Calculated properties

| Crystal | System | Theory | Result |
|---|---|---|---|
| β-Si3N4(0001) slab with 6.0 F atoms and 6.0 NH groups per nm² | recoil ejection of H from the surface, kick 25° from the outward normal at a random open azimuth to the H atom, which has 1 H-N bond to the surface and lies 0.45 Å below the highest atom, 1.50 nm² cell at 0 K, one trajectory after a recoil of 5.845 eV | r²SCAN molecular dynamics | force on hydrogen directed back towards the surface at 2.02 fs 5.45 eV/Å; force on hydrogen directed back towards the surface at 5.49 fs 2.56 eV/Å; force on hydrogen directed back towards the surface at 42.12 fs -0.52 eV/Å; force on hydrogen directed back towards the surface at 49.06 fs -0.08 eV/Å; force on hydrogen directed back towards the surface at 54.45 fs 0.02 eV/Å; force on hydrogen directed back towards the surface at 60.73 fs 0.02 eV/Å |
| surface obtained by adding 10.6 H atoms per nm² to bare W(110) | recoil ejection of H from the surface, kick along the outward normal to the H atom, which has 3 H-W bonds to the surface and is outermost, 0.85 nm² cell at 0 K, one trajectory after a recoil of 3.454 eV | r²SCAN molecular dynamics | force on hydrogen directed back towards the surface at 2.15 fs 1.82 eV/Å; force on hydrogen directed back towards the surface at 4.65 fs 2.08 eV/Å; force on hydrogen directed back towards the surface at 7.95 fs 1.70 eV/Å; force on hydrogen directed back towards the surface at 12.65 fs 0.59 eV/Å; force on hydrogen directed back towards the surface at 18.82 fs 0.26 eV/Å |